Compound & Space group & System & Theory & Remark & Result \\
\hline
gas-phase dissociative electron attachment e⁻ + SiF(OMe)2 → SiF(OMe) + OCH3⁻ & - & - & B2GP-PLYP-D3(BJ)//ωB97X-D3(BJ) & not checked against measurements & thermochemical reaction threshold ΔE(0 K) 1.35 eV \\
GaN & - & H-on-N substitution, neutral, off-site H, vacancy–interstitial-like, defect concentration 1×10²⁰ cm⁻³ & HSE06 (partly with r2SCAN force constants) + T-matrix and Boltzmann transport & the same calculation in r2SCAN missed its lab check; from a small supercell, whose images affect the defect strongly & mode-averaged phonon-defect scattering rate at 1 THz with only the interatomic force constants (IFCs) perturbed 0.55 ns⁻¹; mode-averaged phonon-defect scattering rate at 1.5 THz with only the interatomic force constants (IFCs) perturbed 3.9 ns⁻¹; mode-averaged phonon-defect scattering rate at 2 THz with only the interatomic force constants (IFCs) perturbed 23 ns⁻¹; mode-averaged phonon-defect scattering rate at 3 THz with only the interatomic force constants (IFCs) perturbed 110 ns⁻¹; mode-averaged phonon-defect scattering rate at 4 THz with only the interatomic force constants (IFCs) perturbed 84 ns⁻¹; mode-averaged phonon-defect scattering rate at 6 THz with only the interatomic force constants (IFCs) perturbed 73 ns⁻¹ \\
hydrogenated amorphous silicon nitride (SiN:H) with 20% H (modelled as Si44N62H26) & - & one CO2 molecule, at one cell's lowest site, centred 1.74 Å from the nearest atom of the undisturbed glass, closest contact O to H 1.97 Å & rev-vdW-DF2 on r2SCAN+rVV10 geometries & not checked against measurements; the glass is a bond-switching model; for the intact gas, which may also react with the glass & dissolution energy (referenced to the free gas, negative if favorable) 0.58 eV \\
a-SiO$_2$ with a surface OH coverage of 4.1 per nm² & - & reaction O-H* + Hf(OtBu)4 → O-Hf(OtBu)3* + tBuOH (Hf(OtBu)4 = tetrakis(tert-butoxo)hafnium) at a full inhibitor layer of acetic acid (bound by AcOH + OH* → C2H3O2* + H2O; 3.4 per nm²), less one molecule per cell,, lateral cell area: 1.45 nm² & optB88-vdW//r2SCAN+rVV10 & not checked against measurements; one patch of a glass that a learned potential made; the separated products may be too high; the slab has a lower form & reaction energy from the separated reactants to the separated products -1.10 eV \\
Si(111), with one H on each top Si atom & - & - & r2SCAN ΔSCF on r2SCAN+rVV10 geometries & - & Si 2p3/2 core-level binding energy of an interior atom about 4 Å below the surface (relative to vacuum, calibrated against one experimental peak) 103.99 eV \\
Ni interstitial inside the layer of free-standing monolayer 2H-MoSe$_2$ & - & - & dielectric-dependent range-separated hybrid r2SCAN & the same atoms are lower as another defect; such values missed their lab check & acceptor ionization energy (0/-) 2.11 eV; (0/-) thermodynamic transition level below the conduction band edge 0.33 eV; absolute (0/-1) transition level (vacuum level = 0) -3.88 eV \\
fluorinated wurtzite ZnO(10-10), with 11.9 F per nm² & - & reaction Zn(py)* + pyridine(g) → Zn(py)2* (py = pyridine) at a top Zn atom (originally bonded to 4 F and 1 O), 1.34 nm² cell & r2SCAN+rVV10 & not checked against measurements; a state may be metastable; the surface is metastable, as it has a lower form & ΔE of ligand uptake -1.63 eV \\
YPdZn & P$\bar{6}$2m & crystal structure from r2SCAN & LAK + Boltzmann transport with a constant mean free path & the same calculation in r2SCAN missed its lab check; so anisotropic that a polycrystal's value can lie far from the mean & Hall carrier concentration n$_H$ at 295 K (from the magnitude of the mean R$_H$) 4.48 ×10²² cm⁻³; μ$_H$/λ at 295 K (mean free path λ in nm) 0.945 cm² V⁻¹ s⁻¹ \\
amorphous HfO2 with 6.7 OH per nm² & - & reaction O-H* + MoCl5 → O-MoCl4* + HCl at a full inhibitor layer of acetylacetone (enol) (bound by Hacac + OH* → C5H7O2* + H2O; 3.3 per nm²), less one molecule per cell,, 1.19 nm² cell & r2SCAN+rVV10 & one patch of a glass that a learned potential made & TS bond length of the reacting H–Cl pair 1.71 Å; TS bond length of the reacting Mo–O pair 1.80 Å; TS bond length of the reacting O–H pair 1.09 Å; TS bond length of the reacting Mo–Cl pair 3.07 Å \\
the reaction MoO(H2O)N* → MoON* + H2O* on Mo/N-terminated β-Mo2N(001) & - & - & harmonic transition-state theory on r2SCAN+rVV10//rev-vdW-DF2 & the same calculation in rev-vdW-DF2 missed its lab check on barriers & lg(k$_{fwd}$/s⁻¹) at 200 °C 6.8; lg(k$_{fwd}$/s⁻¹) at 300 °C 7.9; lg(k$_{fwd}$/s⁻¹) at 400 °C 8.6; lg(k$_{rev}$/s⁻¹) at 300 °C, site-normalised, unit coverages 9.3 \\
H/O/TiN(111) with a full O layer on the next-layer N sites and an H:O ratio of 1:3, H sitting on O & - & reaction O-H* + MoCp2H2 → O-MoH2(C5H5)* + CpH (MoCp2H2 = bis(cyclopentadienyl)dihydridomolybdenum), lateral cell area: 0.93 nm² & RPBE//r2SCAN+rVV10 & not checked against measurements & reaction energy from the separated reactants to the separated products 1.20 eV \\
rutile SnO$_2$ & P4$_2$/mnm & defect pair of a Nb-on-Sn substitution and a Sn monovacancy, charge -3, atom: Nb with 6 O at 1.82 to 2.17 Å, part of the defect & PBEsol ΔSCF on r2SCAN geometries & such values missed their lab check, which had only other elements; less sure, as charge may have moved towards the hole & Nb 3d XPS chemical shift vs. Nb on the Sn site (q = +1) -2.05 eV \\
Ta & Im$\bar{3}$m & [100] tensile deformation with full transverse and shear relaxation & r²SCAN & - & strain perpendicular to both the pulling direction and [010] at 1% axial extension -0.4 %; strain perpendicular to both the pulling direction and [010] at 2.5% axial extension -0.9 %; strain perpendicular to both the pulling direction and [010] at 5% axial extension -1.8 %; strain perpendicular to both the pulling direction and [010] at 7.5% axial extension -2.6 %; strain perpendicular to both the pulling direction and [010] at 10% axial extension -3.4 %; strain perpendicular to both the pulling direction and [010] at 12.5% axial extension -4.2 % \\
splitting of surface-bound AlF into adsorbed aluminum and fluorine atoms on W(110) & - & - & harmonic transition-state theory on optB88-vdW//rev-vdW-DF2 & the same calculation in rev-vdW-DF2 missed its lab check on barriers & lg(k$_{fwd}$/s⁻¹) at 200 °C 0.5; lg(k$_{fwd}$/s⁻¹) at 300 °C 2.5; lg(k$_{fwd}$/s⁻¹) at 400 °C 4.0; lg(k$_{rev}$/s⁻¹) at 300 °C, site-normalised, unit coverages 10.0; log10 of the reactive sticking coefficient at 300 °C 0.0 \\
La-Ta co-doped m-HfO$_2$ (P21/c), 12.5 cat% La and 12.5 cat% Ta & - & 0 GPa, Hf$_{24}$La$_4$Ta$_4$O$_{64}$ quasirandom supercell, single configuration & HSE06 & not checked against measurements & computed VBM–CBM gap (counting any defect levels) 5.0 eV \\
oxygen vacancy (V_O) with adjacent yttrium-for-hafnium substitution (2 Y for 2 Hf) near the interface of amorphous InGaZnO$_4$ with amorphous HfO$_2$ & - & z = 0.0 Å into amorphous HfO$_2$, with z = 0 at interface 1 & TASK & one site in one model; a metastable level in HSE06; includes a wider rearrangement of the stack; the same calculation in HSE06 missed its lab check & (-1/-2) charge transition level above the VBM of amorphous InGaZnO$_4$ 1.87 eV \\
non-crystalline In-Ga oxide of metal composition In:Ga = 1:5 & - & O atom (bonded to 3 Ga; 3.05 Å from the defect) (the higher in coupling of 2 such) at an O vacancy (charge 0; the missing O was bonded to 3 Ga; nearest metals Ga at 1.5 Å, Ga at 1.6 Å, Ga at 2.3 Å, In at 3.1 Å and Ga at 3.4 Å) & r²SCAN & such values missed their lab check; a learned potential made the glass & ¹⁷O NMR quadrupolar coupling parameter C_Q 7.38 MHz; η (EFG) 0.15 \\
bond scission of adsorbed CH₃C(C)N that gives CH₃CC* and N* on molybdenum (321) & - & - & RPBE//rev-vdW-DF2 & not checked against measurements & reaction energy with each species adsorbed separately -0.64 eV \\
Ru(0001), with a quarter layer of O in hcp hollows (2×2) & - & C atom (in C7H5O2Ru; bonded to O and Ru, and to 3 Ru of the surface; one of 2 alike) of reacted RuCpEt(CO)2 (split into C7H5O2Ru (on Ru) and C2H5 (on Ru)), coverage 0.99 per nm² & PBEsol ΔSCF on r2SCAN+rVV10 geometries & not checked against measurements; other products may be lower & core-level C 1s binding-energy shift (relative to C bonded to O and Ru in gaseous RuCpEt(CO)2, after adding the adsorbate-free surface's work function) -1.63 eV \\
aqueous-phase displacement of H₂O from the [AlCl(H₂O)₅]²⁺ ion by Cl⁻ to form [AlCl₂(H₂O)₄]⁺ & - & - & ωB97M-V/C-PCM//B3LYP-D4 with no outer waters & the same calculation in ωB97M-V/SMD missed its lab check; a structure keeps a stray imaginary mode & log10 of the complex formation constant at 25 °C 7.1 \\
GeSi3 & P-4m2 & interstitial H, an ordered alloy & r2SCAN with HSE06 band edges & a lower state may be missing; this method missed its lab check & (+/-) thermodynamic transition level above the valence band edge 0.59 eV; (+/-) thermodynamic transition level below the conduction band edge 0.33 eV \\
RhAl & Pm$\bar{3}$m & isolated [111] nanowire with a diameter of 0.96 nm, made, Al$_{14}$Rh$_{14}$ per period, 28 atoms in total & RPBE on rescaled r2SCAN geometries & this method missed its lab check on elements' work functions & WF 4.44 eV \\
bromellite (BeO) & - & defect pair of a H interstitial defect and a H interstitial defect, ground-state configuration in each charge state & HSE06 & the pair may not be bound; not checked against measurements & min eig(P$_{ij}$), elastic dipole tensor, q = -2, E$_F$ − E$_{VBM}$ = 0 (positive for expansion) 13.6 eV; P$_2$ (principal elastic dipole components ordered P$_1$ ≤ P$_2$ ≤ P$_3$, positive = expansive), q = -2, E$_F$ = E$_{VBM}$ 22.3 eV; largest principal elastic dipole component, q = -2, Fermi level referenced to and set at the VBM (positive sign for lattice dilation) 22.3 eV \\
gas-phase dissociative electron attachment e⁻ + GeCl4(NMe3) → GeCl3(NMe3)⁻ (as loosely held pieces) + Cl & - & - & B2GP-PLYP-D3(BJ)//ωB97X-D3(BJ) & not checked against measurements & thermochemical reaction threshold ΔE(0 K) 0.03 eV \\
SrSnP & P4/nmm & crystal structure from r2SCAN & r2SCAN + Boltzmann transport with a constant mean free path & this method missed its lab check; without dispersion, so weakly bound layers or chains may lie too far apart; so anisotropic that a polycrystal's value can lie far from the mean & Hall carrier concentration n$_H$ at 295 K (from the magnitude of the mean R$_H$) 3.27 ×10²² cm⁻³; μ$_H$/λ at 295 K (mean free path λ in nm) 0.721 cm² V⁻¹ s⁻¹ \\
Mn substituting for Ru at the metastable form of the coincidence interface of RuAl(110) with O-terminated α-quartz SiO2(0001) & - & substituting on the most compressed Ru site, one solute atom per 1.26 nm², matched at 10:6 surface cells, rotated by 0°, SiO2 strained by 1.1% and -1% & r²SCAN & not checked against measurements; an idealized interface, with no sites tried inside the SiO2; the partner has distorted; the clean interface may be only metastable; the host has moments that may be an artifact; the interface was relaxed in a higher electronic state & solute binding energy relative to a substitutional site in bulk RuAl, negative if bound 0.22 eV \\
gaseous PMe2(OSiMe3) & - & name: dimethyl(trimethylsiloxy)phosphine & ωB97M-V//ωB97X-D3(BJ) & not checked against measurements & vertical ionization potential 8.33 eV; adiabatic ionization energy 7.44 eV \\
H$_i$⁺ bonded to O at the 180° domain boundary on the (110) plane in polar Pca2₁ HfO$_2$ & - & with the tetragonal pattern reversed and the polar layers in register, charge +1, defect at (0.25, 0.75, 0.25) of the non-polar parent's cell, 3-fold O site, one defect per 73 Å² of wall & HSE06 on r2SCAN+rVV10 geometries & not checked against measurements; uncorrected for its images' field, which can attract the wall & binding energy between defect and domain wall, E$_b$ > 0 for attraction 0.163 eV; absolute value of the defect energy difference between the two domains 0.001 eV \\
Mo atom inserted into amorphous Ta$_2$O$_5$ & - & q = +1, E$_F$ = E$_g$/2 above the VBM, average of the lowest-energy sites of all cells & r²SCAN & not checked against measurements; a learned potential made the glass & solution energy referenced to bulk Mo 1.09 eV; formation energy with μ_Mo set to the energy of an isolated Mo atom -4.53 eV \\
neutral Li atom interacting with a neutral Cd atom in vacuum & - & lowest-energy electronic state found & scalar-relativistic r2SCAN & - & energy gap between the two lowest electronic configurations found at 0.4 Å 0.61 eV; energy gap between the two lowest electronic configurations found at 0.45 Å 0.50 eV; energy gap between the two lowest electronic configurations found at 0.5 Å 0.39 eV; energy gap between the two lowest electronic configurations found at 0.6 Å 0.26 eV; energy gap between the two lowest electronic configurations found at 0.7 Å 0.29 eV; energy gap between the two lowest electronic configurations found at 0.8 Å 0.62 eV \\
the reaction Mo(C6H6)* → Mo(cyclo[CCHCHCHCHCH])* + H* on Si-terminated tetragonal MoSi2(112) precovered with 9.7 Si per nm² & - & 1.24 nm² cell & r2SCAN+rVV10//rev-vdW-DF2 & this method puts whole depositions too far uphill; the surface itself rearranges; the layer rearranges into a lower form than its reference; the layer has a lower arrangement that the search missed & reaction energy with each species adsorbed separately 0.59 eV \\
β-Si$_3$N$_4$ & P6$_3$/m & interstitial Pt diffusion, path: the lowest for long-range travel along one line, charge 0 & PBEsol & not checked against measurements & lowest eigenvalue of the saddle-point elastic dipole tensor relative to the orientation-averaged ground state (positive for lattice expansion) -8.9 eV; intermediate principal value of the saddle-point elastic dipole tensor relative to the orientation-averaged ground state (positive = expansive) -0.9 eV; largest eigenvalue of ΔP$_{ij}$ = P$_{ij}$(saddle) − ⟨P$_{ij}$(ground state)⟩ averaged over orientations (positive for lattice expansion) 7.6 eV \\